[non-SCC DFTB+LJ (tight binding)] monoclinic C32H16O6 (#14), at 2 gigapascals: calculated band gap = 2.4 eV
[hybrid DFT (HSE06)] tetragonal Os4Ni5 (#139): calculated band gap = 0.0 eV
[N12] triclinic Sc2InB2N5 (#2): calculated band gap = 1.4 eV
[LAK] La2MnAlO6 (P4/mmm): calculated band gap = 0.0 eV
[optB88-vdW] trigonal Li2Ta2Se3S (#156): calculated band gap = 0.7 eV
[r2SCANh] rhombohedral CuTeBiSe (#160): calculated band gap = 1.1 eV
[hybrid DFT (HSE06)] tetragonal Ca2SSe (#122): calculated band gap = 4.2 eV
[DFT (PBEsol)] trigonal InSnO3 (#162), biaxially strained by -1.6% in the (0001) plane: calculated band gap = 1.0 eV